DFT results

Task: estimate the PBEsol+DMFT result for KFeS3 [R-3m].
Answer: calculated E_gap 0.00 eV

Q: What does hybrid DFT (HSE06) give for the (010) surface of Y2CrMnO6 [P21/c] (11.3 Å film) (remark: not the ground state)?
A: The calculated E_gap is 2.51 eV.